Simulation summary

cluster of 6 Ag atoms on W(110), lowest-energy structure found, unreacted with the surface | r2SCAN+rVV10 (remark: this method missed its lab check) | energy gain per atom on clustering of isolated adatoms (positive if clustering is favourable): 0.13 eV | detachment energy of one atom to an isolated adatom: 0.20 eV | formation energy per atom relative to the bulk metal: -0.13 eV | energy released per atom on forming the adsorbed cluster from free gas-phase atoms (positive if exothermic): 3.30 eV | fragmentation energy, N → 4 + 2 atoms, both fragments adsorbed: 0.29 eV | fragmentation energy, N → 3 + 3 atoms, both fragments adsorbed: 0.32 eV
gaseous Cp, name: cyclopentadienyl radical | binary-encounter-Bethe (BEB) theory on Hartree-Fock orbitals with an ωB97M-V threshold | maximum total electron-impact ionization cross section: 10.7 Å²
near-interface oxygen vacancy in a-SiO2/a-InGaZnO4, 0.3 Å into the amorphous SiO2 from interface 1, at a site bonded to 1 In + 1 Si + 1 Zn, Fermi level at the VBM of amorphous InGaZnO4, against O2 molecules | r2SCAN (remark: one site in one model; not checked against measurements) | E_f (q = +1): 3.56 eV | E_f (q = 0): 5.03 eV
gaseous GeMe2(iPr), name: isopropyldimethylgermanium | binary-encounter-Bethe (BEB) theory on Hartree-Fock orbitals with an ωB97M-V threshold (remark: not checked against measurements) | 8 eV total electron ionisation (EI) cross-section: 0.198 Å² | 10 eV total electron ionisation (EI) cross-section: 0.613 Å² | 12 eV total electron ionisation (EI) cross-section: 1.28 Å² | 15 eV total electron ionisation (EI) cross-section: 2.75 Å² | 20 eV total electron ionisation (EI) cross-section: 6.84 Å² | 30 eV total electron ionisation (EI) cross-section: 12.6 Å²
TiN(111) covered by 2/3 ML O + 1/3 ML OH, both on the N sites that continue the bulk lattice, Sn atom (in C6H20N3Sn, which has no bond to the surface; bonded to 3 N) of reacted Sn(NMe2)4 (split into C6H20N3Sn (with H2 from the slab, with no bond to the surface) and C2H7N (with H from the slab, with no bond to the surface)), coverage = 1.08/nm2 | PBEsol ΔSCF on r2SCAN+rVV10 geometries (remark: its lab check passed, but had no case like this; an idealized termination; its calibration, in a metal, may not carry over; other products may be lower; the hole is probably overscreened in this small cell; a charge-transfer final state, so the main line may lie higher) | Sn 3d5/2 core-level binding energy (CLBE, Fermi-level reference, aligned to one measured peak): 486.35 eV
uncovered (0001) face of ruthenium, C atom (bonded to H, 2 C and Co; one of 5 alike) of intact adsorbed CoCp(CO)2, coverage = 0.99/nm2 | r2SCAN on r2SCAN+rVV10 geometries (remark: at best metastable, as a reacted form is lower) | ground-state QTAIM charge of C: -0.18 e | Bader charge on core-ionised C, counting the hole's positive charge: -1.24 e | ΔN_Bader of the adsorbate (core-hole state minus ground state, overestimates charge transfer): 0.78 | initial-state C 1s CLS range over like atoms (max − min): 0.10 eV
reaction TaCp(CO)* → Ta(Cp)* + CO* on Si-terminated TaSi2(10-12) | RPBE//rev-vdW-DF2 (remark: this method puts whole depositions too far uphill; the surface itself rearranges) | ΔE_rxn (species adsorbed separately): -0.78 eV
(Ca, Ti)-codoped w-AlN with Ca on 12.5% and Ti on 12.5% of cation sites, zero external stress, random alloy modelled by one Al36Ca6Ti6N48 SQS | r2SCAN+rVV10 | ε⊥^S (static, E ⊥ c): 9.63 | static dielectric constant along c at fixed strain: 11.61
TiO2 (brookite, 3 Zr in place of Ti per 8 f.u. cell), P1, one SQS, σij = 0 | r2SCAN+rVV10 (remark: not checked against measurements; the brookite cell is partly reconstructed; the brookite cell's phonons weren't tested) | min. lattice const.: 5.180 angstrom | length of the intermediate cell axis: 5.475 angstrom | longest unit-cell edge: 9.640 angstrom | Vf.u.: 34.15 Å³ | maximum displacement d_max from ideal sites: 0.65 angstrom
OH-terminated amorphous HfO2 (6.7 OH nm⁻²), reaction O-H* + HfCp2Me2 → O-Hf(C5H5)2Me* + CH4 (HfCp2Me2 = bis(cyclopentadienyl)dimethylhafnium), at a gas pressure of 10 Pa, in a 1.19 nm² simulation cell | transition-state theory on optB88-vdW//r2SCAN+rVV10 (remark: not checked against measurements; one patch of a glass that a learned potential made) | Arrhenius activation energy of the gaseous product's desorption step, 250 °C: 0.27 eV | log10[k_des(product) (s⁻¹)] at 250 °C: 10.4
a-InGaZnO4 cooled at a rate of 3 × 10¹² K/s, O atom (of a hydroxyl; neighbours In at 2.08 Å (which has 6 O), In at 2.16 Å (5 O); H at 0.981 Å; 0.98 Å from the defect) at interstitial H (charge -1; as a hydroxyl; nearest metals Ga at 2.4 Å, Ga at 2.4 Å, In at 2.6 Å, In at 2.7 Å and In at 2.9 Å) | r2SCAN ΔSCF (remark: a learned potential made the glass; metals trap two of the electrons, and in HSE06 such forms are almost never as stable as charge +1; without the cell's charged background, about 0.2 eV higher per unit of positive charge) | ΔBE(O 1s) relative to the O mean in the defect-free film: 0.85 eV
the reaction Mo(CH2CHCH2)2* → Mo(CH2CHCH2)(CH2CHCH)* + H* on Mo(110) | RPBE//rev-vdW-DF2 | barrier height from the adsorbed reactant to the transition state: 0.66 eV
gas-phase formation of Ta(SiCl3)Br4 and HBr from TaBr5 and SiHCl3 by silylation | transition-state theory with Eckart tunneling on PW6B95-D3(BJ)//ωB97X-D3(BJ) (remark: not checked against measurements) | log10 of the high-pressure-limit rate constant (cm³ molecule⁻¹ s⁻¹) at 100 °C: -32.9 | log10 of the high-pressure-limit rate constant (cm³ molecule⁻¹ s⁻¹) at 200 °C: -29.3 | log10 of the high-pressure-limit rate constant (cm³ molecule⁻¹ s⁻¹) at 300 °C: -26.9 | log10 of the high-pressure-limit rate constant (cm³ molecule⁻¹ s⁻¹) at 400 °C: -25.2
free pair of neutral titanium and rhenium atoms, lowest-energy electronic solution found, head-on encounter, energy as ECM | scalar-relativistic MP2 (remark: not checked against measurements) | distance of closest approach at 300 eV: 0.836 angstrom | distance of closest approach at 1000 eV: 0.624 angstrom | distance of closest approach at 3000 eV: 0.4472 angstrom
Al/Ir-terminated IrAl(110) with one Al atom 4.4 Å below the surface replaced by Zn | r2SCAN+rVV10 on rescaled rev-vdW-DF2 geometries (remark: the same calculation in rev-vdW-DF2 missed its lab check on pure metals) | substitutional energy of Zn at the Al site (μ_Zn and μ_Al from the pure solids): 1.38 eV
MoN/o-Hf0.5Zr0.5O2/MoN stack in short circuit ((111)-oriented Pca2_1 film, Mo-terminated (0001) electrodes), 6-cation-plane slab with ordered cations, MoN in the NiAs structure epitaxially strained to the slab, atomically abrupt contacts, no domain walls, zero of polarization at cubic fluorite | PBEsol with a finer k-mesh on r2SCAN+rVV10 geometries (remark: the same calculation in HSE06 missed its lab check; the electrode is strained by up to 5.4%) | electron barrier height for polarization directed away from the interface: 1.23 eV | φBn at the interface where P points from the film into the electrode: 0.98 eV | p-type Schottky barrier with polarisation pointing away from the interface: 2.79 eV | Schottky barrier for holes ΦBp (P toward the contact): 3.04 eV
Pca2_1 HfO2:(La,Si) with 6.25% La and 3.12% Si on the cation sublattice and 1.56% charge-compensating V_O on the O sublattice, zero external stress, random alloy modelled by one Hf29La2SiO63 SQS | PBEsol (remark: not checked against measurements; a more distorted form of the stress-free polar phase is lower) | tr(ε∞)/3: 5.03
bare Cu(111) versus β-Si3N4(0001) with 6.0 OH and 6.0 NH per nm², initial uptake of tetrakis(ethylmethylamido)hafnium with no inhibitor, precursor at 10 Pa | transition-state theory on rev-vdW-DF2//r2SCAN+rVV10 (no better than guessing on published processes) (remark: this method missed its lab check on sticking probabilities; first steps on ideal surfaces, not a film's selectivity; the slab has a lower form; this approach missed its lab check on selectivity; uptake on Cu(111) may be too high; uptake on hydroxylated Si3N4 may be too high) | log₁₀ of the uptake selectivity ratio, Cu(111) over hydroxylated Si3N4, at 150 °C: 0.0 | log₁₀ of the uptake selectivity ratio, Cu(111) over hydroxylated Si3N4, at 250 °C: -0.4 | log₁₀ of the uptake selectivity ratio, Cu(111) over hydroxylated Si3N4, at 350 °C: -1.4
amorphous WO3 surface bearing 4.1 OH groups per square nanometer, a model of the native oxide on W metal, reaction O-H* + Ru(EtCp)2 → O-Ru(EtCp)* + EtCpH (Ru(EtCp)2 = bis(ethylcyclopentadienyl)ruthenium) at a full inhibitor layer of butylphosphonic acid (bound by BuPO3H2 + OH* → PC4H10O3* + H2O; 1.4 per nm²), at a gas pressure of 10 Pa, in a 1.46 nm² simulation cell | transition-state theory on HSE06-D3(BJ)//r2SCAN+rVV10 (remark: not checked against measurements; an upper limit; assumes that the by-product leaves freely; from a constrained structure, not a true saddle; its electronic state is in doubt; one patch of a glass that a learned potential made; the final products' energy is unknown; with estimated vibrations) | log10(net TOF / s⁻¹) at 150 °C, without competing reactions: -7.8 | log10(net TOF / s⁻¹) at 250 °C, without competing reactions: -6.6 | log10(net TOF / s⁻¹) at 350 °C, without competing reactions: -5.8
a bilayer of α-In2Se3 (fourfold side down) on α-In2Se3 (fourfold side up) sliding from AcBbA BcCaB to AcBbA CaAbC stacking, at +2% biaxial strain, sites lettered from the bottom, anions in capitals | r2SCAN+rVV10 (remark: not checked against measurements) | magnitude of the electrostatic potential step across a lone α-In2Se3 layer on this lattice: 1.325 V | monolayer (1L) 2D stiffness C11: 66.6 N/m | monolayer (1L) 2D stiffness C12: 24.5 N/m
amorphous ternary oxide containing indium and zinc in a mole ratio of 2 to 1, In atom (neighbours O at 2.05, 2.13, 2.14 and 2.17 Å; H at 1.85 and 2.41 Å; nearest metal Zn at 3.17 Å; 1.85 Å from the defect) at an O vacancy holding two H (charge +1; as two H on metals; the missing O was bonded to 3 In and 1 Zn; nearest metals In at 2.2 Å, In at 2.2 Å, In at 2.5 Å, Zn at 2.6 Å and In at 3.3 Å) | HSE06 on r2SCAN geometries (remark: a learned potential made the glass; the structure isn't a minimum in HSE06; this method's Ga and In couplings were 30 to 70% too small in two measured radicals; the isotropic part lacks core polarization; this form is never the stable one in HSE06) | ¹¹⁵In isotropic hyperfine coupling constant: -114 MHz | ¹¹⁵In hyperfine coupling tensor principal component (smallest in magnitude): -109 MHz | ¹¹⁵In A-tensor principal value (middle by absolute value): -115 MHz | largest-magnitude principal value of the ¹¹⁵In hyperfine tensor: -118 MHz
NH3 on the GaN(0001) surface with 3/4 ML OH and 1/4 ML H2O on the top Ga atoms, coverage 0.95 per nm², reacted: NH4 (with H from the surface, unbound) | HSE06-D3//r2SCAN+rVV10 (remark: not checked against measurements; the slab has an unscreened polarization field; the surface is metastable, as it has a lower form; other products may be lower) | adsorption energy of the reacted state relative to the gas-phase molecule (negative if exothermic): -0.97 eV
the 180° domain wall on (010) in polar orthorhombic (Pca21) ZrO2, with the tetragonal pattern kept and the polar layers shifted by half a cell, at -2% biaxial strain across the polar axis | r2SCAN (remark: not checked against measurements) | domain wall energy: 301.1 mJ/m² | Em of the whole wall for one step, with O retained in its cation tetrahedron: 35.0 mJ/m² | change in polarization across the wall, with oxygen staying in its cation tetrahedron: 118.0 μC/cm2
rock-salt MgO supercell with 1 of its 16 Mg atoms replaced by Be, (001) film clamped to the lattice of TiN, space group Cm, pseudocubic axes a ≤ b | r2SCAN+rVV10 (remark: this method missed its lab check; r2SCAN+rVV10 missed a lab check of how strain shifts anatase's soft mode) | ω_soft (E ∥ a): 402 cm⁻¹ | soft TO mode frequency for E ∥ b: 402 cm⁻¹ | soft-mode frequency along the c axis: 416 cm⁻¹ | Δε_soft/ε_ion along a: 0.20 | fraction of the b-axis ionic permittivity due to the soft mode: 0.20 | soft-mode fraction of the ionic dielectric constant along c: 0.12
polar o-HfO2 with 12.5% of the cations replaced by Ti, (001) film, in-plane biaxial strain -2%, a single quasi-random Hf28Ti4O64 configuration | r2SCAN+rVV10 (remark: not checked against measurements) | computed VBM–CBM gap (counting any defect levels): 3.3 eV
OH-terminated amorphous SiO2 (4.1 OH nm⁻²), reaction O-H* + MoO2Cl2 → O-MoO2Cl* + HCl at a full inhibitor layer of acetylacetone (enol) (bound by Hacac → C5H7O2* + H*; 0.7 per nm²), at a gas pressure of 10 Pa, in a 1.45 nm² simulation cell | transition-state theory on rev-vdW-DF2//r2SCAN+rVV10 (remark: not checked against measurements; one patch of a glass that a learned potential made; the slab has a lower form; with estimated vibrations) | log10(net TOF / s⁻¹) at 250 °C, without competing reactions: 0.3 | log10(net TOF / s⁻¹) at 400 °C, without competing reactions: 0.2 | log10(net TOF / s⁻¹) at 550 °C, without competing reactions: 0.1
CHC adsorbed on Ru/Si-terminated CsCl-type RuSi(110), surface cell area 0.97 nm² | optB88-vdW//rev-vdW-DF2 (remark: not checked against measurements; the surface itself rearranges; at best metastable in rev-vdW-DF2) | integral formation energy per adsorbate at 9.3 nm⁻², CH4(g)/H2(g) references: 3.84 eV
the gas-phase dissociative ionization e⁻ + PtMe2 → PtMe + CH3⁺ + 2 e⁻ | B2GP-PLYP-D3(BJ)//ωB97X-D3(BJ) (remark: not checked against measurements; includes a large, rough spin-orbit shift) | minimum energy thermochemically required for the reaction at 0 K: 12.54 eV
amorphous 2:1:3 indium-gallium-zinc oxide, O atom (neighbours Ga at 1.89 Å (which has 5 O), Zn at 1.96 Å (4 O), Zn at 2.02 Å (4 O)), undefected host, quenched structure no. 1 | r2SCAN (remark: not checked against measurements; a learned potential made the glass) | initial-state oxygen 1s core-electron binding energy minus its mean value in the film without defects: 0.17 eV
substitutional Ga on the In site near the amorphous Al2O3/bixbyite In2O3(001) interface, 3.7 Å inside the bixbyite In2O3 layer, measured from interface 1 | r2SCAN (remark: one site in one model; shallow levels aren't counted) | equilibrium charge state at any Fermi energy within the band gap of bixbyite-phase In2O3: 0.00 e
the aqueous equilibrium [Ga(H2O)6]³⁺ + NO2⁻ ⇌ [Ga(NO2)(H2O)5]²⁺ + H2O, ligand, in any protonation state: nitrite | PBE0-D3(BJ)/SMD//B3LYP-D4 with 12 explicit outer waters (remark: the same calculation in ωB97M-V/SMD missed its lab check; the method's mean absolute error on like measurements is 2.2 log units) | base-10 logarithm of the binding constant K at 25 °C: 3.0
gas-phase reaction Mo(CO)5 + Si(OH)(NH2)3 → MoH(OSi(NH2)3)(CO)5, second reactant: a molecular model of a silanol on nitride; surface modeled: silicon nitride | transition-state theory with Eckart tunneling on PW6B95-D3(BJ)//ωB97X-D3(BJ) (remark: not checked against measurements; the pair has a much lower bound form, so the molecule may stay on the site instead) | log10 of the high-pressure-limit rate constant (cm³ molecule⁻¹ s⁻¹) at 100 °C: -27.3 | log10 of the high-pressure-limit rate constant (cm³ molecule⁻¹ s⁻¹) at 200 °C: -24.8 | log10 of the high-pressure-limit rate constant (cm³ molecule⁻¹ s⁻¹) at 300 °C: -23.2 | log10 of the high-pressure-limit rate constant (cm³ molecule⁻¹ s⁻¹) at 400 °C: -22.0